{"compound": "monoclinic In3Au3S3TeSe2", "space_group": "No. 8", "method": "HSE", "remark": "doubtful: this method may have relaxed the cell to another structure than the given one", "DOS within ~0.4 eV of EF [states/eV per atom]": 0.153, "mixing energy relative to AuInSTe and AuInSSe in the R3m structure [meV per atom]": -1.819}
{"compound": "monoclinic Ga7Fe5Zr", "space_group": "No. 8", "system": "neutral Zr antisite on the Fe site (Zr_Fe) (next to 4 Fe and 6 Ga), 26-atom host supercell", "method": "HSE", "DOS within ~0.4 eV of EF [states/eV per atom]": 0.306, "spin polarization P close to the Fermi level [%]": -18.97, "net μ_spin per cell [μ_B]": 20.55, "max. atomic spin moment ms [μ_B]": 2.906}
{"compound": "cubic Cu3AsS4", "space_group": "No. 215", "method": "optPBE-vdW", "DOS within ~0.4 eV of EF [states/eV per atom]": 0.399}
{"compound": "monoclinic Al6NAsSb4", "space_group": "No. 5", "system": "neutral missing Sb atom (v_Sb) (site 4 of 4), 36-atom host supercell", "method": "GGA-PBEsol", "DOS within ~0.4 eV of EF [states/eV per atom]": 0.159}
{"compound": "hexagonal Sn2Zn3Pt2", "space_group": "No. 194", "system": "Mg-on-Sn substitution (Mg_Sn), 1/12 substitution", "method": "r²SCAN", "DOS within ~0.4 eV of EF [states/eV per atom]": 0.281}
{"compound": "monoclinic In2Sc3Te6", "space_group": "No. 12", "system": "Cd-on-In substitution (Cd_In), 1/6 substitution", "method": "r²SCAN", "DOS within ~0.4 eV of EF [states/eV per atom]": 0.216}
{"compound": "RuNi3Si8", "space_group": "Fmmm", "system": "In substituting for Si, 1 in 16", "method": "r2SCAN+SOC", "DOS within ~0.4 eV of EF [states/eV per atom]": 0.238}
{"compound": "hexagonal ZnAuRh2Ba4", "space_group": "No. 187", "system": "neutral Zn antisite on the Au site (Zn_Au), 32-atom host supercell", "method": "r2SCAN+SOC", "DOS within ~0.4 eV of EF [states/eV per atom]": 0.721}